Simulation summary

Formula & Symmetry & System & Functional & Result \\
\hline
CuNi$_4$ & I4/m, #87 & - & GGA-PBEsol & lattice constant a 5.503 Å; c lattice constant 3.481 Å; calculated density 9.399 g/cc; average nearest-neighbor distance 2.445 Å; shortest interatomic distance 2.442 Å \\
AgAu$_3$ & I4/mmm, #139 & Li dopant on an Au site (site 1 of 2), 1/24 substitution & r²SCAN & lattice constant a 4.099 Å; c lattice constant 8.262 Å; mean dopant-site bond length (CN = 12) 2.871 Å; ΔV/V (per-atom volumes) -0.685 % \\
full-Heusler Co$_2$FeGe & - & Ru dopant on a Ge site, 1/8 substitution & r²SCAN & lattice constant a 5.730 Å; mean dopant-site bond length (CN = 8) 2.486 Å; ΔV/V (per-atom volumes) 1.410 % \\
4Hc-TaSe2 & P63mc & C substituting for Se (site 1 of 4), 1 in 24 & r2SCAN+D3(BJ) & lattice constant a 3.449 Å; c lattice constant 25.51 Å; mean dopant-site bond length (CN = 3) 2.082 Å; ΔV/V (per-atom volumes) -0.447 % \\